{"compound": "Ba2V2O7", "space_group": "P-1", "system": "gap: own, wavelength: 224, period: 116, width: 35, height: 174", "method": "r²SCAN, with independent particles", "real part of the film's complex refractive index at 224 nm": 2.19, "k (film, λ = 224 nm)": 0.68}